Simulation summary

Calculations on MgCd2Zn2S5 [Cm] with r2SCAN+D4 yield a calculated smallest direct gap of 2.311 eV.